[scalar-relativistic LDA] single gas-phase pair of neutral Fe and Re atoms, lowest electronic state found, head-on collision, by centre-of-mass energy (remark: not checked against measurements; lacks spin-orbit coupling, which matters here): r_min at 1 eV = 1.527 Å, r_min at 3 eV = 1.483 Å, r_min at 10 eV = 1.382 Å, r_min at 30 eV = 1.239 Å, r_min at 100 eV = 1.039 Å
[scalar-relativistic PBE0] single gas-phase pair of neutral Si and Sc atoms, lowest electronic state found, head-on collision, by centre-of-mass energy (remark: not checked against measurements): r_min at 1000 eV = 0.4348 Å, r_min at 3000 eV = 0.2785 Å
[scalar-relativistic PBE0] an isolated pair of neutral Ar and K atoms, lowest electronic state found, head-on collision, by centre-of-mass energy (remark: not checked against measurements): r_min at 1000 eV = 0.462 Å, r_min at 3000 eV = 0.2987 Å
[scalar-relativistic ωB97M-V] single gas-phase pair of neutral Mn and Lu atoms, lowest electronic state found, head-on collision, by centre-of-mass energy (remark: not checked against measurements): r_min at 1000 eV = 0.625 Å, r_min at 3000 eV = 0.4519 Å